DFT results

F on O's site in amorphous InGaZnO4 of low density (5.24 g/cm³), at an O site originally bonded to Ga at 1.81 Å, Ga at 1.85 Å, Zn at 2.01 Å, Fermi level at the conduction band minimum, against ½F2 and ½O2 by HSE06 (remark: a learned potential made the glass; not checked against measurements; one site in one model; may include the glass's own relaxation; the ion has left its site, so it's more like an interstitial near a neutral vacancy) => energy of formation for charge state -1 0.89 eV
interstitial N2 in amorphous In-Ga-O (In:Ga = 1:1), average over void-adjacent sites, E_F = E_C, referenced to gas-phase N2 by HISS (remark: a learned potential made the glass; not checked against measurements; without dispersion) => energy of formation for charge state 0 1.38 eV